Simulation summary

dehydrated amorphous SiO2 with strained, exposed Si sites and 1.4 free OH/nm², N atom (bonded to 3 Si, and to Si of the surface) of intact adsorbed trisilylamine, adsorbed at an areal density of 0.69/nm² by HSE06 ΔSCF on r2SCAN+rVV10 geometries (remark: not checked against measurements; one small patch, and a learned potential made the glass; the surface is metastable, as it has a lower form; at best metastable, as a reacted form is lower) => core-level N 1s binding-energy shift (relative to N bonded to 3 Si in gaseous SiH3(NSi2H6)) 1.55 eV